PET-MAD-S 1.6 (machine-learned potential) predicts that gallium aluminum nitride (GaAlN2) (space group Pmn21) has a Hill shear modulus of 118.7 GPa, a Young's modulus E in the Hill approximation of 295.8 GPa, a Poisson's ratio ν_H in the Hill approximation of 0.246, an empirically predicted hardness H_V of 17.92 GPa, a polycrystalline longitudinal sound velocity of 8.613 km/s and a polycrystalline shear wave velocity of 4.997 km/s.
LDA predicts that L12 Ga3Sc has a Hill shear modulus of 48.27 GPa, a Young's modulus E in the Hill approximation of 123.0 GPa, an elastic constant C11 of 161.0 GPa, an elastic constant C12 of 55.34 GPa, an elastic constant C44 of 45.44 GPa and a Poisson's ratio ν_H in the Hill approximation of 0.274.
PET-MAD-S 1.6 (machine-learned potential) gives Al4AsSb3 (space group P-43m) a Hill shear modulus of 29.99 GPa, a Young's modulus E in the Hill approximation of 76.01 GPa, an elastic constant C11 of 81.01 GPa, an elastic constant C12 of 41.14 GPa and an elastic constant C44 of 39.43 GPa.
PET-OMat-S (machine-learned potential) gives LuBi2FeO6 (space group R3) a Hill shear modulus of 42.52 GPa, a Young's modulus E in the Hill approximation of 111.2 GPa, an elastic constant C11 of 185.0 GPa, an elastic constant C12 of 102.7 GPa, an elastic constant C13 of 48.92 GPa and an elastic constant C33 of 129.5 GPa.
PET-OMat-S (machine-learned potential) predicts that CoNi2Pd2 (space group R3m) has a Hill shear modulus of 76.27 GPa, a Young's modulus E in the Hill approximation of 200.7 GPa, an elastic constant C11 of 302.1 GPa, an elastic constant C12 of 132.9 GPa, an elastic constant C13 of 109.0 GPa and an elastic constant C33 of 325.2 GPa.
PET-MAD-S 1.6+D3(BJ) (machine-learned potential) predicts that BrIK2 (space group P4/mmm) has a Hill shear modulus of 7.71 GPa, a Young's modulus E in the Hill approximation of 19.78 GPa, an elastic constant C11 of 41.32 GPa, an elastic constant C12 of 2.20 GPa, an elastic constant C13 of 2.45 GPa and an elastic constant C33 of 39.28 GPa.
SevenNet-l3i5 (machine-learned potential) predicts that MgS2SeZn2 (space group P3m1) has a Hill shear modulus of 21.13 GPa, a Young's modulus E in the Hill approximation of 56.80 GPa, an elastic constant C11 of 96.44 GPa, an elastic constant C12 of 46.18 GPa, an elastic constant C13 of 39.22 GPa and an elastic constant C33 of 104.5 GPa.
PBEsol predicts that Bi2In5P3 (space group I-4m2) (in the unit cell of In5P3Sb2) has a Hill shear modulus of 18.68 GPa, a Young's modulus E in the Hill approximation of 50.79 GPa, an elastic constant C11 of 96.43 GPa, an elastic constant C12 of 34.96 GPa, an elastic constant C13 of 50.40 GPa and an elastic constant C33 of 77.96 GPa.
MACE-MPA-0 (machine-learned potential) gives Mn5Cu3 intermetallic (space group I4/mmm) (remark: not the ground state) a Hill shear modulus of 55.05 GPa, a Young's modulus E in the Hill approximation of 142.3 GPa, an elastic constant C11 of 192.2 GPa, an elastic constant C12 of 37.39 GPa, an elastic constant C13 of 106.1 GPa and an elastic constant C33 of 155.6 GPa.
SevenNet-0 (machine-learned potential) predicts that TiSiO4 (space group P-421m) has a Hill shear modulus of 133.0 GPa, a Young's modulus E in the Hill approximation of 337.7 GPa, an elastic constant C11 of 317.1 GPa, an elastic constant C12 of 173.6 GPa, an elastic constant C13 of 180.5 GPa and an elastic constant C33 of 560.5 GPa.
r2SCAN gives aluminum scandium nitride (AlSc2N3) (space group I4/mmm) a Hill shear modulus of 169.8 GPa, a Young's modulus E in the Hill approximation of 404.6 GPa, an elastic constant C11 of 452.6 GPa, an elastic constant C12 of 57.83 GPa and an elastic constant C13 of 133.7 GPa.
PET-OMAD-S (machine-learned potential) predicts that zirconium tantalum silicide (ZrTaSi2) (space group Pmm2) (remark: doubtful: it relaxed to a cell whose proportions differ from the given one's by over 8%) has a Hill shear modulus of 67.13 GPa, a Young's modulus E in the Hill approximation of 174.0 GPa, a Poisson's ratio ν_H in the Hill approximation of 0.296, a polycrystalline longitudinal sound velocity of 5.348 km/s, a polycrystalline shear wave velocity of 2.878 km/s and an elastic-constant Debye temperature T_D of 373.4 K.
PBEsol predicts that Al2AsP (space group P-4m2) (in the unit cell of Ga2PAs) has a Hill shear modulus of 42.56 GPa, a Young's modulus E in the Hill approximation of 109.3 GPa, an elastic constant C11 of 150.4 GPa, an elastic constant C12 of 37.93 GPa and an elastic constant C13 of 65.45 GPa.
SevenNet-l3i5 (machine-learned potential) gives hafnium tantalum niobium carbide (HfTa3NbC5) (space group I4mm) a Hill shear modulus of 161.7 GPa, a Young's modulus E in the Hill approximation of 410.6 GPa, an elastic constant C11 of 500.3 GPa, an elastic constant C12 of 254.4 GPa, an elastic constant C13 of 134.4 GPa and an elastic constant C33 of 624.0 GPa.
SevenNet-l3i5 (machine-learned potential) gives LaYTa2O8 (space group P2) a Hill shear modulus of 57.93 GPa, a Young's modulus E in the Hill approximation of 150.2 GPa, a Poisson's ratio ν_H in the Hill approximation of 0.296, a polycrystalline longitudinal sound velocity of 5.196 km/s, a polycrystalline shear wave velocity of 2.795 km/s and an elastic-constant Debye temperature T_D of 391.2 K.
MACE-MPA-0 (machine-learned potential) predicts that lead zirconium oxide (PbZrO3) (space group Pm-3m) (in the unit cell of PbTiO3) has a Hill shear modulus of 97.43 GPa, a Young's modulus E in the Hill approximation of 263.9 GPa, an elastic constant C11 of 576.7 GPa, an elastic constant C12 of 163.7 GPa and an elastic constant C44 of 55.79 GPa.
PBE predicts that InAlO3 (space group R3m) has a Hill shear modulus of 86.03 GPa, a Young's modulus E in the Hill approximation of 223.0 GPa, an elastic constant C11 of 285.3 GPa, an elastic constant C12 of 140.8 GPa and an elastic constant C13 of 121.4 GPa.
PET-OMat-S (machine-learned potential) gives C3Ge3PbSi5 (space group Pm) a Hill shear modulus of 38.67 GPa and a Young's modulus E in the Hill approximation of 98.40 GPa.
SevenNet-0 (machine-learned potential) gives silver gallium tin oxide (AgGaSn2O6) (space group R3) a Hill shear modulus of 46.61 GPa, a Young's modulus E in the Hill approximation of 125.7 GPa, an elastic constant C11 of 249.1 GPa, an elastic constant C12 of 135.6 GPa, an elastic constant C13 of 84.67 GPa and an elastic constant C33 of 177.8 GPa.
PET-MAD-S 1.6 (machine-learned potential) predicts that magnesium cadmium zinc sulfide (Mg2CdZnS4) (space group I-42m) has a Hill shear modulus of 22.33 GPa, a Young's modulus E in the Hill approximation of 59.97 GPa, an elastic constant C11 of 81.38 GPa, an elastic constant C12 of 55.41 GPa, an elastic constant C13 of 55.03 GPa and an elastic constant C33 of 77.81 GPa.
SevenNet-l3i5 (machine-learned potential) gives GeIr3NiSi3 (space group Pm) a Hill shear modulus of 42.59 GPa, a Young's modulus E in the Hill approximation of 117.5 GPa, a Poisson's ratio ν_H in the Hill approximation of 0.380, a polycrystalline longitudinal sound velocity of 4.367 km/s, a polycrystalline shear wave velocity of 1.924 km/s and an elastic-constant Debye temperature T_D of 266.5 K.
EAM (force field) gives Pt a Hill shear modulus of 62.12 GPa, a Young's modulus E in the Hill approximation of 173.6 GPa, an elastic constant C11 of 341.8 GPa, an elastic constant C12 of 250.0 GPa, an elastic constant C44 of 76.07 GPa and a Poisson's ratio ν_H in the Hill approximation of 0.397. When it is measured, the shear modulus is 64 GPa (fcc), the Young's modulus is 169 GPa (polycrystal, 293 K, annealed at 700 °C, dynamic), the C11 is 346.7 GPa (single crystal, 300 K), the C12 is 250.7 GPa (cubic, single crystal), the C44 is 76 GPa (fcc) and the Poisson's ratio is 0.38 (fcc, commercial purity).
MACE-MPA-0 (machine-learned potential) gives zinc mercury telluride (Zn5HgTe6) (space group P3m1) a Hill shear modulus of 19.30 GPa, a Young's modulus E in the Hill approximation of 50.58 GPa, an elastic constant C11 of 71.59 GPa, an elastic constant C12 of 35.49 GPa, an elastic constant C13 of 25.42 GPa and an elastic constant C33 of 84.96 GPa.
SevenNet-l3i5 (machine-learned potential) gives magnesium scandium lutetium germanide (MgScLuGe2) (space group Cmmm) a Hill shear modulus of 32.75 GPa, a Young's modulus E in the Hill approximation of 85.86 GPa, a Poisson's ratio ν_H in the Hill approximation of 0.311, a polycrystalline longitudinal sound velocity of 4.345 km/s, a polycrystalline shear wave velocity of 2.276 km/s and an elastic-constant Debye temperature T_D of 277.1 K.
PBEsol predicts that lanthanum nitride (LaN) (space group P63mc) (in the unit cell of AcN) has a Hill shear modulus of 24.36 GPa, a Young's modulus E in the Hill approximation of 63.77 GPa, an elastic constant C11 of 87.78 GPa, an elastic constant C12 of 47.16 GPa and an elastic constant C13 of 43.34 GPa.
PET-MAD-S 1.6+D3(BJ) (machine-learned potential) predicts that cadmium vanadium oxide (CdV2O6) (space group Fm-3m) has a Hill shear modulus of 101.0 GPa, a Young's modulus E in the Hill approximation of 263.0 GPa, an elastic constant C11 of 416.4 GPa, an elastic constant C12 of 124.8 GPa, an elastic constant C44 of 78.64 GPa and a Poisson's ratio ν_H in the Hill approximation of 0.302.
PBE gives FHfN (space group F-43m) a Hill shear modulus of 93.23 GPa, a Young's modulus E in the Hill approximation of 248.0 GPa, an elastic constant C11 of 478.3 GPa, an elastic constant C12 of 125.5 GPa and an elastic constant C44 of 59.07 GPa.
MACE-MPA-0+D3(BJ) (machine-learned potential) predicts that ScTaO4 (space group Cmmm) has a Hill shear modulus of 88.99 GPa and a Young's modulus E in the Hill approximation of 232.2 GPa.
BLYP gives CdMoO6Si (space group P312) a Hill shear modulus of 46.16 GPa, a Young's modulus E in the Hill approximation of 122.5 GPa, an elastic constant C11 of 255.8 GPa, an elastic constant C12 of 141.2 GPa and an elastic constant C13 of 60.72 GPa.
PBE+D3(BJ) predicts that orthorhombic BaCl2 (space group Pnma) has a Hill shear modulus of 12.59 GPa, a Young's modulus E in the Hill approximation of 33.47 GPa, a Poisson's ratio ν_H in the Hill approximation of 0.329, a polycrystalline longitudinal sound velocity of 3.537 km/s and a polycrystalline shear wave velocity of 1.784 km/s.
LDA predicts that 2H-Te2W has a Hill shear modulus of 39.86 GPa, a Young's modulus E in the Hill approximation of 92.75 GPa, an elastic constant C11 of 151.4 GPa, an elastic constant C12 of 27.49 GPa and an elastic constant C13 of 13.87 GPa. In experiments on Te2W (Pmn21), the Young's modulus is 149.1 GPa (monolayer).
PET-OMAD-S (machine-learned potential) predicts that PtS7SeSn3 (space group R3m) has a Hill shear modulus of 23.19 GPa, a Young's modulus E in the Hill approximation of 57.71 GPa, an elastic constant C11 of 63.36 GPa, an elastic constant C12 of 18.96 GPa, an elastic constant C13 of 22.22 GPa and an elastic constant C33 of 90.29 GPa.